First-principles data

1.5 µm GeSi film with a doping density of 1 × 10^15 cm^-3; VASP (mBJ) (remark: an upper limit); tunneling current density at breakdown (log10): -20 A/cm²